Ga₄NPAs₂ in Pmm2, no. 25, substitutional silicon on the phosphorus site (Si_P), site fraction 1/4 | PBEsol | energy of substitution: 1.5 eV
Ta2FeIr2NiZn2 in P-4m2, Al substituting for Zn, 1 in 8 | PBEsol | a-axis length: 3.997 Å | cell length c: 6.882 Å | ⟨d⟩ from the doped site to its 12 NNs: 2.701 Å | atomic volume change ΔΩ/Ω0: 0.172 %
H₂InPO₅(001) surface in P-1, no. 2, t_film = 13.0 Å | HSE06 | surface energy γ: 0.3 J/m^2
yttrium silver aluminum germanide (YAgAl₄Ge₂) in R-3m, no. 166 | r2SCAN | a-axis length: 4.209 Å | cell length c: 31.02 Å
zirconium tungsten molybdenum nitride (ZrWMoN₂) in Cc, no. 9, neutral interstitial boron (Bᵢ), 30-atom supercell | HISS | density of electronic states g(E) within roughly 0.4 eV on either side of the Fermi level: 0.247 states/eV per atom
Co₄Pd₃ intermetallic in Immm, no. 71 | MEAM (force field) (remark: doubtful: it relaxed to a cell whose proportions differ from the given one's by over 8%) | lowest zone-center optical phonon frequency (negative if imaginary): 78.99 cm^-1
orthorhombic PtSi in Pnma, (110) surface, 9.1 Å film | PBEsol | density of electronic states g(E) within roughly 0.2 eV on either side of the Fermi level: 0.338 states/eV per atom
ZrPdIn₂ intermetallic in P4/mmm, no. 123 | r2SCAN-L | density of electronic states g(E) within roughly 0.4 eV on either side of the Fermi level: 0.459 states/eV per atom
CaO₄Cl₂ in Ccce, no. 68, atomically thin sheet, 1 layer thick | rVV10 | calculated bandgap energy: 2.7 eV
SiGe in R3m, no. 160, neutral silicon monovacancy (V_Si) (site 8 of 8), 48-atom supercell | HSE06 | calculated HOMO-LUMO energy gap ΔEHL: 0.000 eV
sodium barium tantalum oxide (NaBa₃Ta₂O₉) in P-3m1, no. 164, substitutional nitrogen on the oxygen site (N_O) (next to 2 Ta), site fraction 1/18 | HSE06 | density of electronic states g(E) within roughly 0.4 eV on either side of the Fermi level: 0.128 states/eV per atom
lithium chloride (LiCl₂) in P-1, no. 2 | GW (G0W0@HSE06) | calculated largest eigenvalue gap in the neighborhood of the Fermi level: 6.333 eV | calculated HOMO-LUMO energy gap ΔEHL: 6.333 eV
Al₃InSb₃As in P1, no. 1 | PET-OMat-S (machine-learned potential) | InAl₃Sb₄–InAl₃As₄ mixing energy (Cm endmembers as reference): 14.71 meV/atom
Si₃CSn₂(010) surface in Cm, no. 8, t_film = 3.8 Å | r2SCAN+SOC | calculated minimum direct band gap: 1.148 eV
Sr₅Se₄Te(001) surface in I4/m, no. 87, t_film = 9.4 Å | HSE06 | calculated bandgap energy: 3.1 eV
Cs2TlSb in P21/m, (010) surface, 4.7 Å film | HSE06 | electron affinity: 1.4 eV